Calculations on TaNaO₂ in P6₃/mmc with r2SCAN meta-GGA yield a volume per atom of 10.8 Å^3/atom. Calculations on Ni₈Zn₇CdO₁₆ in R3̄m with r2SCAN+U yield a mass density of 6.96 g/cm^3 and an energy above the convex hull of competing phases of 75 meV per atom.